Simulation summary

According to hybrid DFT (HSE06), the point defect Au<sub>Mg</sub> in spinel VMg<sub>2</sub>O<sub>4</sub> (1 out of 8) has a DOS near E<sub>F</sub> (about ±0.4 eV) of 0.001 states/eV per atom, a net spin magnetic moment per cell of 3 μ_B and a largest atomic spin magnetic moment of 0.762 μ_B. At the DFT (r2SCAN) level, the neutral point defect Si<sub>In</sub> in InNb<sub>4</sub>SiC<sub>2</sub> (space group No. 187) (supercell of 32 atoms) shows a DOS near E<sub>F</sub> (about ±0.4 eV) of 0.431 states/eV per atom.